DFT results

When YTiAl (P4/nmm) is calculated with WC, the density of states within about 0.2 eV of the Fermi energy is 1.355 states/eV per atom.
We ran HSE06 on Pd<sub>2</sub>CaPGe (I4mm) and found that its density of states within about 0.2 eV of the Fermi energy is 0.344 states/eV per atom.
We ran LDA on YRu2Zn2C (P4/mmm) and found that its density of states within about 0.2 eV of the Fermi energy is 0.458 states/eV per atom.
We ran rVV10 on WTaSe<sub>2</sub>Te<sub>2</sub> (P3m1) (+0.5% biaxial strain in the (0001) plane) and found that its density of states within about 0.2 eV of the Fermi energy is 0.531 states/eV per atom, its elastic strain energy is 0.584 meV atom⁻¹ and its average in-plane stress (tensile positive) is 0.769 GPa.